First-principles data

Crystal	Symmetry	Case	Theory	Remark	Result
In2Au2O3S3	C2	-	r²SCAN	doubtful: it includes the strain energy of another functional's geometry	energy of formation -0.7 eV/atom
Hf₃S₄Se₂	P3̄m1	+1% (0001) biaxial strain	PBE+D3(BJ)	-	calculated smallest direct gap 0.974 eV